We ran r2SCAN, for the best-conducting or the mean polarisation on SrCa2LaIr (P4/mmm) (remark: above a zero of ε1 at 1.19 eV that is too damped to count) and found that its lowest plasmon energy (best-conducting or mean polarization) is 9.63 eV. When PtTe<sub>6</sub> (R-3, No. 148) is calculated with r2SCAN+rVV10, for the best-conducting or the mean polarisation (remark: above a zero of ε1 at 6.17 eV that is too damped to count), the lowest plasmon energy (best-conducting or mean polarization) is 17.74 eV. We ran r2SCAN+D4, for the best-conducting or the mean polarisation on Hg<sub>9</sub>Al<sub>2</sub>Ge<sub>4</sub>F<sub>24</sub> (P-3, No. 147) and found that its lowest plasmon energy (best-conducting or mean polarization) is 4.44 eV. We ran r2SCAN, for the best-conducting or the mean polarisation on AgCuHgGaS<sub>4</sub> (I-4, No. 82) (wavelength: 1064, thickness: 10) and found that its lowest plasmon energy (best-conducting or mean polarization) is 1.34 eV. When Ca<sub>3</sub>Ta<sub>4</sub>N<sub>8</sub> (R-3m, No. 166) is calculated with r2SCAN, for the best-conducting or the mean polarisation, the lowest plasmon energy (best-conducting or mean polarization) is 1.53 eV. We ran r2SCAN+rVV10, for the best-conducting or the mean polarisation on bismuth monotelluride (BiTe) (R3m, No. 160) (remark: above a zero of ε1 at 0.22 eV that is too damped to count) and found that its lowest plasmon energy (best-conducting or mean polarization) is 16.48 eV. We ran r2SCAN, for the best-conducting or the mean polarisation on CaNd<sub>3</sub>Te<sub>4</sub> (Pm-3m, No. 221) and found that its lowest plasmon energy (best-conducting or mean polarization) is 1.91 eV. We ran r2SCAN, for the best-conducting or the mean polarisation on germanium ditelluride (GeTe<sub>2</sub>) (P-3m1, No. 164) (wavelength: 1240, thickness: 10) and found that its lowest plasmon energy (best-conducting or mean polarization) is 6.01 eV. We ran r2SCAN, for the best-conducting or the mean polarisation on Ir<sub>4</sub>Si<sub>5</sub> (P2<sub>1</sub>/m, No. 11) (remark: above a zero of ε1 at 1.30 eV that is too damped to count) and found that its lowest plasmon energy (best-conducting or mean polarization) is 22.34 eV. We ran r2SCAN+rVV10, for the best-conducting or the mean polarisation on Mg<sub>4</sub>Pt<sub>4</sub>GeSb<sub>3</sub> (P-43m, No. 215) and found that its lowest plasmon energy (best-conducting or mean polarization) is 2.37 eV. When Sn<sub>3</sub>Ta<sub>2</sub>O<sub>6</sub> (P6<sub>3</sub>/mcm, No. 193) is calculated with r2SCAN+rVV10, for the best-conducting or the mean polarisation, the lowest plasmon energy (best-conducting or mean polarization) is 4.19 eV. When AuZn2 (Pnma) (wavelength: 633, thickness: 10) is calculated with r2SCAN, for the best-conducting or the mean polarisation (remark: above a zero of ε1 at 7.31 eV that is too damped to count), the lowest plasmon energy (best-conducting or mean polarization) is 12.34 eV. When KCu<sub>2</sub>Se<sub>2</sub> (I4/mmm, No. 139) is calculated with r2SCAN+rVV10, for the best-conducting or the mean polarisation, the lowest plasmon energy (best-conducting or mean polarization) is 1.55 eV. When ZrTiN2 (R-3m) is calculated with r2SCAN+rVV10, for the best-conducting or the mean polarisation (remark: above a zero of ε1 at 2.98 eV that is too damped to count), the lowest plasmon energy (best-conducting or mean polarization) is 15.11 eV. When Li2BaTb2Sc2Te6 (R-3m) is calculated with r2SCAN, for the best-conducting or the mean polarisation (remark: above a zero of ε1 at 1.75 eV that is too damped to count), the lowest plasmon energy (best-conducting or mean polarization) is 14.22 eV. We ran r2SCAN, for the best-conducting or the mean polarisation on LuNi<sub>2</sub>O<sub>4</sub> (Fd-3m, No. 227) and found that its lowest plasmon energy (best-conducting or mean polarization) is 1.13 eV. We ran r2SCAN+rVV10, for the best-conducting or the mean polarisation on TlGeAs (P-3m1) (remark: above a zero of ε1 at 1.71 eV that is too damped to count) and found that its lowest plasmon energy (best-conducting or mean polarization) is 14.33 eV. We ran r2SCAN, for the best-conducting or the mean polarisation on Li2Ca6Sc4O11 (R-3m) and found that its lowest plasmon energy (best-conducting or mean polarization) is 1.98 eV. We ran r2SCAN, for the best-conducting or the mean polarisation on Ba<sub>4</sub>LaO<sub>4</sub> (I4/m, No. 87) and found that its lowest plasmon energy (best-conducting or mean polarization) is 2.53 eV. We ran r2SCAN, for the best-conducting or the mean polarisation on RaNbO<sub>3</sub> (P6<sub>3</sub>/mmc, No. 194) (remark: above a zero of ε1 at 0.71 eV that is too damped to count) and found that its lowest plasmon energy (best-conducting or mean polarization) is 1.84 eV. When MgZr<sub>6</sub>Al<sub>3</sub>C<sub>8</sub> (Pm, No. 6) (wavelength: 633, thickness: 10) is calculated with r2SCAN, for the best-conducting or the mean polarisation, the lowest plasmon energy (best-conducting or mean polarization) is 1.25 eV. We ran r2SCAN, for the best-conducting or the mean polarisation on NaLi<sub>2</sub>Ga (Fm-3m, No. 225) (remark: above a zero of ε1 at 2.30 eV that is too damped to count) and found that its lowest plasmon energy (best-conducting or mean polarization) is 10.45 eV. We ran r2SCAN, for the best-conducting or the mean polarisation on La<sub>12</sub>Rh<sub>6</sub>Bi (Im-3, No. 204) (remark: above a zero of ε1 at 0.38 eV that is too damped to count) and found that its lowest plasmon energy (best-conducting or mean polarization) is 10.71 eV. When Sr<sub>3</sub>NdO<sub>4</sub> (P2/c, No. 13) is calculated with r2SCAN+rVV10, for the best-conducting or the mean polarisation, the lowest plasmon energy (best-conducting or mean polarization) is 2.11 eV.